Calculated properties

Within r2SCAN + T-matrix and Boltzmann transport, O on C's site in 4H-SiC [P63mc] (4H polytype, hexagonal (h) C site, neutral, O relaxed off the site, averaged over directions) (remark: this method missed its lab check; rough, as it's largely extrapolated to long waves; rough, as a distortion around the defect is nearly unstable) is found to have a κ_L at 300 K with 1 × 10²¹ defects/cm³ of 30.0 W/(m K).